r²SCAN predicts that Ta3WTe2S6 (Imm2) has a spectral width of the hyperbolic region of 0.47 eV, a CIELAB lightness of 63, a redness (a*) of -1, a color coordinate b* of -3, a minimum ħω_p over polarizations of 0.51 eV and an intermediate principal plasma energy normalized to the largest of 0.75.
r²SCAN gives Ba2TiOF6 (Cc) a magnetization M of 0.00 μ_B/atom.